Computed values

| Formula | Symmetry | Theory | Remark | Energy of mixing from NbC and CoC in the Fm-3m structure [meV/atom] |
|---|---|---|---|---|
| NbCo$_{3}$C$_{4}$ | Pm$\bar{3}$m | PET-OMat-S (machine-learned potential) | doubtful: the cell and its end members may not have kept one structure | 139.9 |